Within LDA, a (11-20)-oriented surface of CoIr in P-6m2, #187 (thickness t = 5.3 Å) is found to have an electron work function of 5.3 eV.

Within PBEsol, a (010)-oriented surface of AuLiP2 in C2/m, #12 (thickness t = 8.0 Å) is found to have an electron work function of 5.0 eV.

A (11-20)-oriented surface of GaCuSr2 in R3m, #160 (thickness t = 8.7 Å) was studied in WC, where its electron work function equals 2.1 eV.

Within r2SCAN, the (10-10) surface of Hf3Pd2In3 in P-62m (6.4 Å film) is found to have an electron work function of 4.2 eV.

Within r2SCAN, the (001) surface of Sc2Ta3C4 in C2/m (6.9 Å film) is found to have an electron work function of 2.6 eV.

Within PBEsol, the (110) surface of lautite (CuAsS) in Pnma (7.1 Å film) is found to have an electron work function of 4.8 eV.

Within r2SCAN+rVV10, a (010)-oriented surface of AuFeLa3 in C2/m, #12 (thickness t = 3.8 Å) is found to have an electron work function of 2.4 eV.

Within r2SCAN, the (101) surface of Sc2HfRu3 in P4/mmm (9.1 Å film) is found to have an electron work function of 3.6 eV.

Within PBEsol, the (010) surface of BaZnIn in C2/m (5.0 Å film) is found to have an electron work function of 2.7 eV.

Within HSE06, a (110)-oriented surface of TiSc4As5 in I4/m, #87 (thickness t = 11.9 Å) is found to have an electron work function of 3.7 eV.

A (100)-oriented surface of Ru2CeP2 in I4/mmm, #139 (thickness t = 6.0 Å) was studied in TASK (remark: doubtful: the cell's symmetry or starting geometry may have kept it from a lower structure), where its electron work function equals 3.8 eV.

The (311) surface of Pd3Cu in Pm-3m (11.5 Å film) was studied in HISS, where its electron work function equals 5.0 eV.

A (100)-oriented surface of AgPd2Sc2 in P4/mbm, #127 (thickness t = 14.7 Å) was studied in HSE06, where its electron work function equals 3.4 eV.

A (110)-cut slab of CuAu2Ta (~8 Å thick, outermost Au replaced by Ag) was studied in r2SCAN, where its electron work function equals 4.2 eV.

Within PBEsol, a (11-20) film of TiAgIn (about 9 Å thick, with Au for the outermost Ag) is found to have an electron work function of 4.6 eV.

Within r2SCAN, a neutral selenium antisite on the tantalum site in a sheet of TaSe2 (calculated in a cell of 36 atoms) is found to have an electron work function of 5.5 eV.

A (010)-oriented surface of Ag5F6 in C2/m, #12 (thickness t = 4.9 Å) was studied in PBEsol, where its electron work function equals 5.4 eV.

A (110)-oriented surface of Zr2ScMg in P4mm, #99 (thickness t = 8.9 Å) was studied in r2SCAN, where its electron work function equals 3.6 eV.

Within HSE06, a (110)-oriented surface of AuPd4W in Pmmm, #47 (thickness t = 4.5 Å) is found to have an electron work function of 5.0 eV.

Within HSE06, a (001)-oriented surface of Co7Nb2 in C2/m, #12 (thickness t = 17.5 Å) (remark: doubtful: the cells may be in different spin or electronic states, so their differences needn't come from the stated change) is found to have an electron work function of 4.7 eV.

Within PBEsol, a (110)-cut slab of NiSc (with a thickness of about 9 Å) is found to have an electron work function of 3.5 eV.

A (001)-oriented surface of Cu3Ag in P4/nmm, #129 (thickness t = 13.7 Å) was studied in vdW-DF3-opt2, where its electron work function equals 4.7 eV.

A (101)-oriented surface of Rh2BaGe2 in I4/mmm, #139 (thickness t = 11.8 Å) was studied in HISS, where its electron work function equals 4.1 eV.

Within WC, a (010)-oriented surface of Pt2RhGe4 in C2/m, #12 (thickness t = 6.7 Å) is found to have an electron work function of 4.4 eV.